a-TiO2 with a surface OH coverage of 4.1 per nm², HfI4 adsorbed, 1.46 nm² cell; transition-state theory on ωB97M-V//r2SCAN+rVV10 (remark: not checked against measurements; one patch of a glass that a learned potential made); molecular desorption activation energy from the local Arrhenius slope at 250 °C 2.32 eV; log10 of the first-order rate constant for molecular desorption in s⁻¹ at 150 °C -9.1; log10 of the first-order rate constant for molecular desorption in s⁻¹ at 250 °C -3.8; log10 of the first-order rate constant for molecular desorption in s⁻¹ at 350 °C -0.2; log10 of the first-order rate constant for molecular desorption in s⁻¹ at 450 °C 2.4
MFM capacitor at 0 V (ferroelectric: tetragonal P4mm PbTiO3 (001), both electrodes: Pt (001)), 17 cation planes thick, ending in TiO2, fcc Pt strained to fit the film, abrupt single-domain model, with Sn in place of all the outermost cations at its top interface, polarized away from the top interface; LDA on r2SCAN+rVV10 geometries (remark: not checked against measurements); change in the top electron barrier on going from the stoichiometric to the off-stoichiometric interface 0.02 eV
LuCu4Al8 (I4/mmm), r2SCAN structure; DFT-PBEsol; Fermi velocity averaged over the Fermi surface 6.92 ×10⁵ m/s
AlN(0001), with NH2 on three in four of the top Al atoms and NH3 on the rest, carrying the product of Mo(CO)6 → Mo(CO)5* + CO, reaction Mo(CO)5* + H2 → Mo(CO)5(H2) (which leaves the surface), 1.00 nm² cell; rev-vdW-DF2//r2SCAN+rVV10 (remark: not checked against measurements; the polar slab has an unscreened field); energy barrier with respect to the adsorbed state 0.89 eV; E_TS − E(separated reactants) 0.81 eV; reaction energy with the products still adsorbed, referenced to the separated reactants 0.27 eV; E(separated products) − E(separated reactants) 0.64 eV; energy of desorption of the volatile product 0.38 eV
CHI + Cl⁺ + 2e⁻ channel in the electron ionization of gas-phase CHClI; ωB97M-V//ωB97X-D3(BJ) (remark: not checked against measurements; a ground state's spin is unsure); thermochemical onset at 0 K 16.72 eV
bare TiN(100) surface, reaction IMe → C5H7N2* + H* (by C-H scission, on the surface's metal atoms; IMe = 1,3-dimethylimidazol-2-ylidene), 1.16 nm² cell; r2SCAN+rVV10 (remark: not checked against measurements); reaction energy with the products still adsorbed, referenced to the separated reactants -1.42 eV
the gas-phase reaction Ta(NtBu)(NEtMe)3 → Ta(NtBu)(NEtMe)2 + NEtMe; a collision-limit estimate on ωB97M-V//PBE0-D3(BJ) (remark: not checked against measurements); log10 of the upper-bound first-order rate constant (s⁻¹) in the high-pressure limit at 200 °C -20.9; log10 of the upper-bound first-order rate constant (s⁻¹) in the high-pressure limit at 300 °C -13.6; log10 of the upper-bound first-order rate constant (s⁻¹) in the high-pressure limit at 400 °C -8.5
a-InGaZnO4 at a low density of 5.24 g/cm³, O atom (bonded to 2 Ga and 1 Zn; 3.53 Å from the defect) at interstitial H (charge -1; as a hydroxyl; nearest metals Ga at 2.3 Å, Zn at 2.6 Å, Ga at 2.7 Å, Ga at 3.0 Å and In at 3.6 Å); DFT-r2SCAN (remark: not checked against measurements; a learned potential made the glass; metals trap two of the electrons, and in HSE06 such forms are almost never as stable as charge +1; without the cell's charged background, about 0.2 eV higher per unit of positive charge; with the core hole its sign may differ); initial-state ΔBE(O 1s) vs. the O mean in the defect-free film -0.28 eV; initial-state ΔBE(O 1s) vs. the same atom without the defect 0.09 eV